DFT results

| compound | space group | case | functional | remark | result |
|---|---|---|---|---|---|
| Sr2BiNbO6 | C2/m, monoclinic | - | HSE06 | - | density 6.482 g/cm³; mean distance to the nearest neighbour 2.123 Å; lattice constant a 10.12 Å; lattice constant b 5.913 Å; lattice constant c 5.949 Å; β of the conventional cell 124.4 ° |
| Zr2NiAg | Fm-3m, cubic | - | PET-OMat-S (machine-learned potential) | - | lowest optical phonon at the zone centre (negative if imaginary) 58.99 cm⁻¹ |
| KTl2NbSe4 | I-42m, tetragonal | - | PET-MAD-S 1.6 (machine-learned potential) | - | lowest optical phonon at the zone centre (negative if imaginary) 31.35 cm⁻¹ |
| K3SbS2Se2 | Fmm2, orthorhombic | - | PBEsol | - | bulk modulus 15 GPa |
| Ca3ZnO4 | Cmmm, orthorhombic | uniaxial [001] strain of -1.6% | optB88-vdW | - | energy relative to the unstrained cell 1.790 meV/atom; uniaxial stress, positive in tension -2.801 GPa |
| CdAlSbO | Cm, monoclinic | - | PBEsol | - | volume 22.1 Å³/atom |
| Mg2Co3Ga | R-3m, rhombohedral | +1% (0001) biaxial strain | SevenNet-l3i5 (machine-learned potential) | - | volume 14.2 Å³/atom |
| K5PS | P4/mmm | - | PBEsol | doubtful | static permittivity 16.3 |